First-principles data

compound  case  method  highest harmonic wavenumber [cm-1]
aqueous [In(C6H4N3)(H2O)6]²⁺  pentagonal bipyramidal, singlet, ligand bound by 1 ring N; ligand, in any protonation state: benzotriazole  B3LYP-D4/C-PCM with no outer waters  3819